{"compound": "cubic MgTiRhAl", "space_group": "No. 216", "method": "LDA", "calculated electronic band gap [eV]": 0.7}
{"compound": "AlSb", "expt.": "band gap 1.6 eV (300 K)", "method": "AM05", "calculated electronic band gap [eV]": 1.2}
{"compound": "MoC", "space_group": "Cmcm", "system": "at 12 GPa", "expt.": "MoC (NaCl type, Fm-3m) at ambient pressure: band gap 0 eV (a metal, no gap)", "method": "r²SCAN-L", "calculated electronic band gap [eV]": 0.0}
{"compound": "tetragonal Bi₃O₄Br", "space_group": "No. 123", "method": "GW (G₀W₀@r²SCAN)", "calculated electronic band gap [eV]": 1.6}
{"compound": "Sr2IrO3", "space_group": "Immm", "system": "on the lattice of Ba2IrO3", "method": "HSE", "calculated electronic band gap [eV]": 0.0}
{"compound": "Fr2PdPtO4", "space_group": "Amm2", "method": "HSE", "calculated electronic band gap [eV]": 0.0}
{"compound": "monoclinic KZrAsO₅", "space_group": "No. 15", "method": "r²SCAN0+SOC", "calculated electronic band gap [eV]": 6.2}
{"compound": "W4Rh", "space_group": "I4/m", "method": "HSE", "calculated electronic band gap [eV]": 0.0}
{"compound": "tetragonal HfZrPb", "space_group": "No. 129", "method": "LDA", "calculated electronic band gap [eV]": 0.0}
{"compound": "α-SnSe", "space_group": "No. 62", "expt.": "band gap 0.9 eV (Pnma, indirect)", "method": "r²SCANh", "calculated electronic band gap [eV]": 1.3}
{"compound": "hexagonal Sc₃RhAl₃Sn₂", "space_group": "No. 189", "method": "HSE", "calculated electronic band gap [eV]": 0.0}
{"compound": "SnGeSe4", "space_group": "C2", "method": "GGA-PBEsol", "calculated electronic band gap [eV]": 1.2}